Simulation summary

Compound & Case & Method & Remark & ¹⁷O QCC (C_Q) [MHz] \\
\hline
a-InGaZnO4 cooled at a rate of 270 × 10¹² K/s & O atom (bonded to 1 In, 1 Ga and 2 Zn; 3.57 Å from the defect) at an O vacancy (charge +2; the missing O was bonded to 1 In, 1 Ga and 2 Zn; nearest metals Zn at 1.6 Å, In at 2.3 Å, Zn at 2.3 Å, Ga at 2.7 Å and In at 3.4 Å) & HSE06 on r2SCAN geometries & such values missed their lab check; a learned potential made the glass & 3.69 \\